crystal & symmetry & system & theory & nearest O–Co separation [Å] \\
\hline
Co (cobalt metal) & Fm-3m & Ti_Co-O_i pair, N = 108 sites, r = 3.96 Å, 1 common host neighbour, neighbours of O: 6 Co, moments aligned antiparallel & DFT-r2SCAN & 1.91 \\